{"compound": "AlNaSe2SnTe2", "space_group": "C2, #5", "method": "r²SCAN", "ΔHf [eV/atom]": -0.7}